According to r2SCAN, O substituting for N (site 3 of 8) in Sc3InAl4N8 in Pm (4.17% O) has an a of 7.794 angstrom, a b of 3.287 angstrom, a lattice parameter c of 7.814 angstrom, a ⟨dNN⟩ (dopant site, 4-fold coordination) of 2.095 angstrom and a relative change in mean atomic volume of 0.391 %. At the LAK level, a neutral S vacancy (site 3 of 6) in MgCd2S3 in Cm (36-atom cell, from the pure elements) (remark: doubtful: it includes the strain energy of another functional's geometry) shows an E_f of 3.08 eV.